Task: estimate the ωB97M-V without VV10//ωB97X-D3(BJ) result for gaseous BMe3(OMe2) (name: (dimethyl ether)trimethylboron).
Answer: magnitude of the dipole moment 3.53 D

Task: estimate the ωB97X-D3(BJ) result for gaseous Nb(SiCl3)Br4.
Answer: permanent electric dipole moment (μ) 0.80 D

Q: What does ωB97X-D3(BJ) give for gaseous Rh(SiH2Cl)(hfac)Cl(CO) (hfac: hexafluoroacetylacetonate)?
A: The permanent electric dipole moment (μ) is 1.38 D.

Q: What does ωB97M-V without VV10//ωB97X-D3(BJ) give for gaseous MgPh2 (name: diphenylmagnesium)?
A: The magnitude of the dipole moment is 0.00 D.

Task: estimate the rev-vdW-DF2 result for gaseous Pd(C11H11N2)(acac) (C11H11N2 has SMILES Cc1cc(C)c(-c2ccccn2)[n-]1) (from the crystal with space group P21/c, Z = 8 per primitive cell).
Answer: net dipole moment 3.06 D, mean r(Pd–O) 2.006 Å and mean r(Pd–N) 2.000 Å

Task: estimate the ωB97X-D3(BJ) result for gaseous SiH2(OH)2.
Answer: permanent electric dipole moment (μ) 1.02 D

Q: What does rev-vdW-DF2 give for gaseous FeC18F6H25O5, the monomer of Fe2(ptac)4(OEt)2 (from the crystal with space group P-1, 1 formula unit per primitive cell)?
A: The net dipole moment is 1.20 D.

Task: estimate the ωB97M-V without VV10//ωB97X-D3(BJ) result for gaseous SeMe(NiPr2) (name: (diisopropylamido)(methyl)selenium).
Answer: magnitude of the dipole moment 0.86 D

Task: estimate the ωB97M-V without VV10//ωB97X-D3(BJ) result for gaseous RuH(iPr-amd)(CO)2 (name: dicarbonyl(N,N'-diisopropylacetamidinato)hydridoruthenium).
Answer: magnitude of the dipole moment 3.85 D

Task: estimate the ωB97M-V without VV10//ωB97X-D3(BJ) result for gaseous NbHEt4 (name: tetraethylhydridoniobium).
Answer: magnitude of the dipole moment 1.65 D

Task: estimate the ωB97X-D3(BJ) result for gaseous Sn(N(CH3)2)3(SiH3).
Answer: permanent electric dipole moment (μ) 0.62 D

Task: estimate the ωB97X-D3(BJ) result for gaseous Rh(CH2CHCH2)2(PH2).
Answer: permanent electric dipole moment (μ) 1.97 D

Task: estimate the rev-vdW-DF2 result for gaseous Sc(C9H15O2)3 (C9H15O2 has SMILES CCCCC(C(C)=O)=C(C)[O-]) (from a hypothetical P-1 polymorph, 2 formula units per primitive cell, isotypic with the Co analogue).
Answer: net dipole moment 0.90 D and mean r(Sc–O) 2.093 Å

Q: What does rev-vdW-DF2 give for gaseous Fe(C15H19O)(C5H5) (C15H19O has SMILES c1c[cH-]c(OC2C3CC4CC(C3)CC2C4)c1) (from the crystal with space group P21/c, 4 formula units per primitive cell)?
A: The net dipole moment is 1.37 D and the mean r(Fe–C) is 2.038 Å.

Task: estimate the ωB97X-D3(BJ) result for gaseous Al(N(CH3)2)2(PH2).
Answer: permanent electric dipole moment (μ) 1.72 D

Task: estimate the ωB97X-D3(BJ) result for gaseous Pt(MeCp)F3.
Answer: permanent electric dipole moment (μ) 10.79 D

Q: What does ωB97X-D3(BJ) give for gaseous BCl2OCH(CH2N(CH3)2)(CH3)?
A: The permanent electric dipole moment (μ) is 7.20 D.

Q: What does ωB97X-D3(BJ) give for gaseous MoH2CpI(CO)2?
A: The permanent electric dipole moment (μ) is 5.76 D.

Task: estimate the ωB97M-V without VV10//ωB97X-D3(BJ) result for gaseous TaCl4(Me-amd) (name: tetrachloro(N,N'-dimethylacetamidinato)tantalum).
Answer: magnitude of the dipole moment 6.88 D

Q: What does ωB97X-D3(BJ) give for gaseous Mo(OSi(NH2)3)Cl4?
A: The permanent electric dipole moment (μ) is 7.65 D.

Task: estimate the ωB97X-D3(BJ) result for gaseous Mo(C2H5)(C6H6)I(CO)2.
Answer: permanent electric dipole moment (μ) 6.63 D

Task: estimate the ωB97M-V without VV10//ωB97X-D3(BJ) result for gaseous Zr(NCO)(NMe2)3 (name: tris(dimethylamido)(isocyanato)zirconium).
Answer: magnitude of the dipole moment 4.50 D

Task: estimate the ωB97X-D3(BJ) result for gaseous Ru(SiCl3)Cl(CO)3.
Answer: permanent electric dipole moment (μ) 2.96 D

Task: estimate the ωB97X-D3(BJ) result for gaseous Pt(CH3)2(NH2)2(CO).
Answer: permanent electric dipole moment (μ) 1.86 D

Q: What does ωB97X-D3(BJ) give for gaseous SiH(N(CH3)2)2(OCHO)?
A: The permanent electric dipole moment (μ) is 2.36 D.

Task: estimate the ωB97X-D3(BJ) result for gaseous Pt(SiF2CH3)(CH3)(CO)2.
Answer: permanent electric dipole moment (μ) 3.76 D

Task: estimate the rev-vdW-DF2 result for gaseous Mg(C2H12B2N)2(dme) (C2H12B2N has SMILES [BH3-][N+]([BH3-])(C)C) (from the crystal with space group C2/c, Z = 4 per primitive cell).
Answer: net dipole moment 5.36 D, lowest normal-mode frequency (harmonic) 46 cm-1, mean r(Mg–O) 2.166 Å and mean r(Mg–B) 2.534 Å